Simulation summary

HfRu$_2$RhB (hafnium ruthenium rhodium boride) (P4/mmm) was studied in r2SCAN, where its states at Fermi level with spin-orbit coupling equals 0.33 per eV per atom and its cohesive energy with spin-orbit coupling equals 6.56 eV/atom.
SrCa3Ru4O12 (Pm) was studied in r2SCAN, where its states at the Fermi level equals 0.34 per eV per atom.
PbAlPuO$_6$ (lead aluminum plutonium oxide) (P$\bar{3}$1c) was studied in r²SCAN shifted to the HSE06 gap, where its calculated onset above band gap equals 0.14 eV, its onset of direct absorption at 10 per μm equals 2.41 eV, its direct absorption at 589 nm equals 0.00 per μm and its efficiency of an ideal solar cell 0.5 μm thick by direct absorption equals 15.9 %.
La$_2$Pt$_4$ZnGe$_3$ (lanthanum platinum zinc germanide) (P$\bar{4}$m2) was studied in r2SCAN, where its nearest neighbours (Pt–Ge) equals 2.47 Å, its nearest neighbours (Pt–Zn) equals 2.54 Å and its nearest neighbours (La–Zn) equals 3.32 Å.